## Sr3CuFe2O9 (P-3m1)
r²SCAN+U results
ε_2^inter(3 eV): 6.3
ε_2^inter(5 eV): 1.7

## orthorhombic Nb2Co3Ir3 (Pmmm, No. 47)
r2SCAN results
ΔH_f: -0.35 eV/atom

## tetragonal In3SnSe4 (I4/mmm, No. 139)
r²SCAN+rVV10 results
remark: metallic, and in good metals electrons carry most of the heat
ratio of bulk to shear moduli (K/G): 3.22
longitudinal sound velocity v_L: 3.61 km s⁻¹
speed of sound (transverse waves): 1.69 km s⁻¹
average speed of sound: 1.90 km s⁻¹
T_Debye: 193 K
minimum lattice thermal conductivity: 0.45 W/m·K

## orthorhombic Y2RuSi (Amm2, No. 38)
r2SCAN results
atomic volume: 21.9 A^3/atom

## cubic HfCrFeAl (F-43m, No. 216)
r2SCAN results
magnetic moment at the Cr site: 3.16 Bohr magnetons
magnetic moment at the Fe site: -0.43 Bohr magnetons

## Au4InSb2 (P-1)
r2SCAN results
ρλ product along the least favorable axis: 25.6 ×10⁻¹⁶ Ω m²

## hcp Cu
r2SCAN results
unscreened free-carrier plasma energy ħω_p: 8.96 eV
lowest principal unscreened plasma frequency: 8.88 eV
energy of the lowest plasmon mode: 12.68 eV
interband transition threshold: 1.16 eV
plasmonic figure of merit −ε′/ε″ at 633 nm: 0.84
absorptance averaged over the solar spectrum in the opaque limit: 22 %
experiment: Cu (phase not stated): plasma energy 8.8 eV (Drude model parameter)

## Gd2Pt3InGa4 (Cmc21)
r2SCAN results
Gd spin moment magnitude (with SOC): 7.05 Bohr magnetons